First-principles data

compound	space group	theory	remark	result
BiAsTeSe2	#160	HSE06 with spin–orbit coupling	-	intrinsic charge-carrier density (ni, 300 K) 1.4e+16 per cm³; intrinsic charge-carrier density (ni, 600 K) 7.4e+17 per cm³; intrinsic charge-carrier density (ni, 900 K) 4.8e+18 per cm³
Bi2OSe2	#36	r2SCAN with spin–orbit coupling	The undoped crystal's own electrons and holes change the coefficient by 10 μV/K or more up to 10¹⁸ per cm³ at 600 K and up to 10¹⁹ at 900 K, and the second set's often at heavier doping and lower temperature too. Those values, of which some even have their sign reversed, hang on the gap, and on giving electrons and holes the same relaxation time. r2SCAN usually makes a gap too narrow. HSE06 gives these bands a gap of 0.79 eV	intrinsic charge-carrier density (ni, 300 K) 7e+13 per cm³; intrinsic charge-carrier density (ni, 600 K) 7.9e+16 per cm³; intrinsic charge-carrier density (ni, 900 K) 1.3e+18 per cm³
Cu3AsSe3S	#8	r2SCAN with spin–orbit coupling	The undoped crystal's own electrons and holes change the coefficient by 10 μV/K or more up to 10²¹ per cm³ at 300 K, up to 10²¹ at 600 K and up to 10²¹ at 900 K, and the second set's often at heavier doping and lower temperature too. Those values hang on the overlap, and on giving electrons and holes the same relaxation time. r2SCAN can close a real gap. HSE06 gives these bands no gap	intrinsic charge-carrier density (ni, 300 K) 5.1e+20 per cm³; intrinsic charge-carrier density (ni, 600 K) 6e+20 per cm³; intrinsic charge-carrier density (ni, 900 K) 7.5e+20 per cm³
MgCd2ZnO4	#74	r2SCAN with spin–orbit coupling	The undoped crystal's own electrons and holes change the coefficient by 10 μV/K or more up to 10¹⁸ per cm³ at 900 K, and the second set's often at heavier doping and lower temperature too. Those values hang on the gap, and on giving electrons and holes the same relaxation time. r2SCAN usually makes a gap too narrow. HSE06 gives these bands a gap of 1.92 eV	intrinsic charge-carrier density (ni, 600 K) 4.5e+15 per cm³; intrinsic charge-carrier density (ni, 900 K) 2.2e+17 per cm³
PdAl	#198	r2SCAN with spin–orbit coupling	The undoped crystal's own electrons and holes change the coefficient by 10 μV/K or more up to 10²¹ per cm³ at 300 K, up to 10²¹ at 600 K and up to 10²¹ at 900 K, and the second set's often at heavier doping and lower temperature too. Those values hang on the overlap, and on giving electrons and holes the same relaxation time. HSE06 gives these bands no gap	intrinsic charge-carrier density (ni, 300 K) 2.1e+21 per cm³; intrinsic charge-carrier density (ni, 600 K) 2.1e+21 per cm³; intrinsic charge-carrier density (ni, 900 K) 2.2e+21 per cm³
Ag2Sc2HfS6	#162	r2SCAN with spin–orbit coupling	The undoped crystal's own electrons and holes change the coefficient by 10 μV/K or more up to 10¹⁸ per cm³ at 900 K, and the second set's often at heavier doping and lower temperature too. Those values hang on the gap, and on giving electrons and holes the same relaxation time. r2SCAN usually makes a gap too narrow. HSE06 gives these bands a gap of 1.82 eV	intrinsic charge-carrier density (ni, 600 K) 1.2e+15 per cm³; intrinsic charge-carrier density (ni, 900 K) 1.3e+17 per cm³
orthorhombic palladium diselenide	-	HSE06 with spin–orbit coupling	-	intrinsic charge-carrier density (ni, 300 K) 4.9e+14 per cm³; intrinsic charge-carrier density (ni, 600 K) 3.3e+17 per cm³; intrinsic charge-carrier density (ni, 900 K) 3.8e+18 per cm³
Ba2PtZrO6	#225	r2SCAN with spin–orbit coupling	-	intrinsic charge-carrier density (ni, 900 K) 5.2e+15 per cm³
CsAgCl3	#139	HSE06 with spin–orbit coupling	-	intrinsic charge-carrier density (ni, 300 K) 6e+20 per cm³; intrinsic charge-carrier density (ni, 600 K) 6.2e+20 per cm³; intrinsic charge-carrier density (ni, 900 K) 6.6e+20 per cm³
GeSb4S7	#11	HSE06 with spin–orbit coupling	-	intrinsic charge-carrier density (ni, 900 K) 6.1e+15 per cm³
CuHg2AlS4	#82	HSE06 with spin–orbit coupling	-	intrinsic charge-carrier density (ni, 900 K) 1.4e+16 per cm³
AgTiVO5	#15	r2SCAN with spin–orbit coupling	The undoped crystal's own electrons and holes change the coefficient by 10 μV/K or more up to 10¹⁸ per cm³ at 900 K, and the second set's often at heavier doping and lower temperature too. Those values hang on the gap, and on giving electrons and holes the same relaxation time. r2SCAN usually makes a gap too narrow. HSE06 gives these bands a gap of 2.74 eV; The holes are so heavy that they may hop rather than move in bands, which the calculation assumes	intrinsic charge-carrier density (ni, 900 K) 4.4e+16 per cm³
HoAl3	#221	r2SCAN with spin–orbit coupling	The undoped crystal's own electrons and holes change the coefficient by 10 μV/K or more up to 10²¹ per cm³ at 300 K, up to 10²¹ at 600 K and up to 10²¹ at 900 K, and the second set's often at heavier doping and lower temperature too. Those values, of which some even have their sign reversed, hang on the overlap, and on giving electrons and holes the same relaxation time. r2SCAN can close a real gap. In the DFT code and without spin-orbit coupling, HSE06 gives these bands no gap	intrinsic charge-carrier density (ni, 300 K) 5.5e+21 per cm³; intrinsic charge-carrier density (ni, 600 K) 5.6e+21 per cm³; intrinsic charge-carrier density (ni, 900 K) 5.6e+21 per cm³
AgGeSiP3	#8	r2SCAN with spin–orbit coupling	The undoped crystal's own electrons and holes change the coefficient by 10 μV/K or more up to 10²⁰ per cm³ at 300 K, up to 10²⁰ at 600 K and up to 10²⁰ at 900 K, and the second set's often at heavier doping and lower temperature too. Those values, of which some even have their sign reversed, hang on the overlap, and on giving electrons and holes the same relaxation time. r2SCAN can close a real gap. HSE06 gives these bands a gap of 0.31 eV	intrinsic charge-carrier density (ni, 300 K) 3.4e+19 per cm³; intrinsic charge-carrier density (ni, 600 K) 7.2e+19 per cm³; intrinsic charge-carrier density (ni, 900 K) 1.3e+20 per cm³
Sr3GeO	#74	HSE06 with spin–orbit coupling	-	intrinsic charge-carrier density (ni, 300 K) 6e+13 per cm³; intrinsic charge-carrier density (ni, 600 K) 6.1e+16 per cm³; intrinsic charge-carrier density (ni, 900 K) 9.2e+17 per cm³
Ge2S3	#62	HSE06 with spin–orbit coupling	-	intrinsic charge-carrier density (ni, 600 K) 1.2e+16 per cm³; intrinsic charge-carrier density (ni, 900 K) 5.2e+17 per cm³